DFT results

Al3Ge2LiNa6O12 [#1] (gap: HSE06) was studied in the Bethe-Salpeter equation (on r2SCAN's bands, from HSE06's gap), where its first optically allowed excitonic transition energy (using the HSE06 bandgap) equals 3.93 eV. Tl3VO4 [P63] (gap: HSE06) was studied in the Bethe-Salpeter equation (on r2SCAN's bands, from HSE06's gap), where its first optically allowed excitonic transition energy (using the HSE06 bandgap) equals 3.07 eV.